Computed values

Compound	Symmetry	Case	Functional	Remark	Result
gas-phase reaction InCl2(NHEt) → InCl2 + NHEt	-	-	ωB97M-V//PBE0-D3(BJ)	not checked against measurements	DH_298 (bond dissociation enthalpy) 259.3 kJ/mol; Gibbs free energy of reaction at 298 K and 1 bar 208 kJ/mol; Gibbs free energy of reaction at 500 K and 1 bar 170 kJ/mol; Gibbs free energy of reaction at 700 K and 1 bar 133 kJ/mol
reaction CH3C(O)OOH + SiH(OH)(PH2)(SiH3) → CH3COOH + Si(OH)2(PH2)(SiH3) in aqueous solution	-	un-ionized molecules at 1 M in pure water, without explicit solvation	r2SCAN-D4/SMD//B3LYP-D4	checked against only a few measurements	free-energy change ΔG from reactants to products at 25 °C -427.0 kJ/mol
clean IrO2(110)	-	etch step NF3(g) → F (on 1 Ir) + NF2 (on 1 Ir) (NF3 breaking its N-F bond), 1.20 nm² supercell	r2SCAN+rVV10	not checked against measurements; a structure isn't fully relaxed	product energy with respect to the separated reactants -3.55 eV
GaN	-	substitutional K impurity at the Ga site (K_{Ga}), total magnetic moment 2 μB for q = 0 and 1 μB for q = -1	r²SCAN	the spin is unsure; this method missed its lab check	charge-state transition level (1-/0) referenced to the VBM 0.71 eV; charge-state transition level (1-/0) under the CBM 1.65 eV
dissociation of adsorbed MoCl2 into adsorbed MoCl and Cl on I-precovered Mo(110) (6.2 I atoms per nm²)	-	supercell area of 1.12 nm²	RPBE//rev-vdW-DF2	-	ETS − EIS, with the adsorbed reactant as initial state 0.42 eV; reverse activation energy relative to the separately adsorbed products 0.79 eV; change in transition-state energy from the clean surface, with both energies relative to the gas 1.91 eV
amorphous In-Ga-Zn-O (In:Ga:Zn = 2:1:2)	-	O atom (neighbours In at 2.11 Å (which has 6 O), In at 2.11 Å (6 O), In at 2.14 Å (5 O); 3.44 Å from the defect) at interstitial H (charge -1; as H on metal; nearest metals In at 1.9 Å, In at 2.0 Å, Zn at 3.1 Å, Zn at 3.2 Å and In at 3.3 Å)	HSE06 on r2SCAN geometries	such values missed their lab check; a learned potential made the glass; the structure isn't a minimum in HSE06; usually not the lowest form at this charge	¹⁷O quadrupole coupling constant (C_Q) 4.99 MHz; ηQ 0.16
subsurface interstitial C under the Ru/Si-terminated CsCl-type RuSi(110) surface	-	1.4 C atoms/nm², most stable site 2.15 to 4.3 Å deep	BEEF-vdW on rescaled rev-vdW-DF2 geometries	the same calculation in rev-vdW-DF2 missed its lab check on pure metals	energy of absorption of carbon with respect to gaseous CH4 minus 2 H2 (negative when exothermic) 3.51 eV; relative energy vs. surface C 1.05 eV
YF3(010) facet	-	reaction Y* + 3 F* + 3 Sn(acac)2(g) → Y vacancy + Y(acac)3(g) + 3 SnF(acac)(g) at a top Y atom (originally bonded to 8 F), 1.66 nm² supercell	rev-vdW-DF2//r2SCAN+rVV10	r2SCAN+rVV10 missed its lab check on which materials etch	overall reaction energy per removed atom 3.69 eV
monoclinic HfO2	P21/c, #14	pair made of a substitutional C impurity at the O site and a substitutional Si impurity at the Hf site (C_{O}–Si_{Hf}), charge +1, spin 1/2, on the O site with 4 Hf at a mean 2.20 Å, about C1 symmetry, nucleus: O with 3 Hf at 2.01 to 2.13 Å, 3.13 Å from the atom with the most spin	HSE	this charge is never the stable one	smallest-magnitude principal value of the ¹⁷O hyperfine tensor -1.59 MHz; intermediate-magnitude principal value of the ¹⁷O hyperfine tensor -1.68 MHz; principal component of A(¹⁷O) with the largest absolute value -7.37 MHz; core-polarisation term of the isotropic ¹⁷O HFCC 1.35 MHz
diamond-cubic Ge	Fd-3m	Sn on Ge's site next to interstitial H, net spin 1 μB at charge 0 and 0 μB at charge -1	HISS	one charge is never the lowest (negative U); from an extrapolated curve; such barriers missed their lab check, and real ones can be far lower	classical barrier to hole trapping by the defect in charge state -1, from configuration-coordinate curves 0.27 eV
gas-phase dissociation SiCl2(NEtMe) → SiCl(NEtMe) + Cl	-	-	r2SCAN-D4//ωB97X-D3(BJ)	not checked against measurements	ΔE_diss(0 K) 2.97 eV
wet-etch step in which H3PO4 in water breaks the Si-O bond of SiF3-OGe(OH)3 (cluster model of the oxide formed on SiGe)	-	3 additional explicit water molecules, 1 M etchant, associative mechanism	ωB97M-V/C-PCM//B3LYP-D4	this method missed its lab check	effective activation Gibbs energy at 25 °C (maximum rise above the lowest preceding minimum, reactants included) 42.5 kJ/mol; log10 of the per-bond transition state theory rate in s⁻¹ at 25 °C in 1 M etchant 5.4
elementary step *WF → *W + *F on the Si-terminated tetragonal WSi2(112) surface	-	-	rev-vdW-DF2	this method puts whole depositions too far uphill	ΔE_rxn (species adsorbed separately) 0.49 eV
amorphous In-Ga-Zn-O (In:Ga:Zn = 4:1:1)	-	O atom (bonded to 4 In at 2.13 to 2.37 Å), sample 2, generated by quenching, no defect introduced	LAK on r2SCAN geometries	such values missed their lab check; a learned potential made the glass	¹⁷O quadrupole coupling constant (C_Q) -2.47 MHz
silicon-doped ZrO2, monoclinic P21/c polymorph, 6.25% cation-site doping	-	polar-phase (111) in-plane lattice, ε∥ = +3%, this phase in its lowest-energy epitaxial orientation, single quasirandom Zr30Si2O64 supercell	r2SCAN+rVV10	-	Bader charge of Si (average) 3.28 e; Bader charge of Zr (average) 2.68 e; Bader charge of O (average) -1.36 e
the gas-phase reaction TaF4I → TaF4 + I	-	-	ωB97M(2)//PBE0-D3(BJ)	-	DH_298 (bond dissociation enthalpy) 266.4 kJ/mol